Simulation summary

Calculations on the band of the Si-O stretch of OH bonded to Si (mixed with the bend of OH bonded to Si; motion of the slab's own bonds; 8 modes per cell) at the reacting site before the step O-H* + MoCl5 → O-MoCl4* + HCl on α-cristobalite SiO2(101) with 4.9 single silanols per nm² (1.6 nm² cell) with GGA-PBEsol (remark: not checked against measurements; rough, from few k-points) yield an infrared intensity per cell, sum of the two in-plane polarizations of 960 km/mol.